Formula, Symmetry, System, Theory, Remark, Lowest stable charge [e]
rhombohedral yttrium oxyfluoride, R-3m, Bi replacing Y, r2SCAN with HSE06 band edges, a further charge may be stable, 0.00